Computed values

## AcRu2Si2 in I4/mmm
r²SCAN results
field gradient Vzz (Ac): -45.2 ×10²¹ V/m²
field gradient's asymmetry (Ac): 0.00
field gradient Vzz (Ru): 5.49 ×10²¹ V/m²
field gradient's asymmetry (Ru): 0.00
quadrupole coupling size (Ru): 61.1 MHz
highest NQR line (Ru): 18.3 MHz

## NiPt2O6 in P-31m
r²SCAN+U results
field gradient Vzz (Ni): -0.76 ×10²¹ V/m²
field gradient's asymmetry (Ni): 0.00
quadrupole coupling size (Ni): 2.98 MHz
highest NQR line (Ni): 1.49 MHz
field gradient Vzz (O): -10.1 ×10²¹ V/m²
field gradient's asymmetry (O): 0.28